Formula	System	Functional	Remark	Result
β-phase Si3N4 (0001) surface functionalized with fluorine at 6.0 atoms/nm² and NH at 6.0 groups/nm²	etch step (*N)2SiF2 + CH3F(g) → (*N)SiF3 + *N(CH3) (CH3F breaking the Si-N back bond; once the site has reacted with 1 HF; the site also has a dative bond to *NH2), 1.50 nm² surface cell	r2SCAN+rVV10	-	newly formed Si–F bond distance in the product state 1.66 angstrom; newly formed N–C bond distance in the product state 1.53 angstrom
α-cristobalite SiO2(101) with 4.9 Si-H per nm²	etch step (*O)3SiH + HF(g) + H2O(g) → (*O)2SiHF + *OH + H2O(g) (HF breaking the Si-O back bond, with H2O as the proton's relay), 1.63 nm² cell	r2SCAN+rVV10	-	newly formed Si–F bond distance in the product state 1.59 angstrom; newly formed O–H bond distance in the product state 0.96 angstrom
amorphous Si2N2O with 1.7 NH2, 3.4 OH and 3.4 NH per nm²	etch step (*N)(*O)2Si(NH2) + HF(g) + NH3(g) → (*O)2SiF(NH2) + *NH + NH3(g) (HF breaking the Si-N back bond, with NH3 as the proton's relay), at the Si that starts bonded to O at 1.63, O at 1.64, N at 1.71 and N at 1.72 Å, whose 1.72 Å bond breaks, 1.18 nm² cell	r2SCAN+rVV10	its edge-sharing tetrahedra may be unusually reactive; one patch of a glass that a learned potential made; one site of one small amorphous model; the surface is metastable, as it has a lower form	newly formed Si–F bond distance in the product state 1.61 angstrom; newly formed N–H bond distance in the product state 1.01 angstrom